compound & space group & theory & volume [Å³/atom] \\
\hline
NdYCl$_{3}$ & C2/m & r2SCAN+rVV10 & 27 \\